Calculated properties

An S atom (bonded to 3 Ir of the surface) of adsorbed atomic S on Ir(111), with a quarter layer of O in fcc hollows (2×2) (coverage 0.98 per nm²) was studied in r2SCAN+rVV10, where its shortest bond length S-Ir (to the surface) equals 2.28 Å, its longest bond length S-Ir (to the surface) equals 2.30 Å and its height above the adsorbate-free surface's top heavy atom equals 0.5 Å.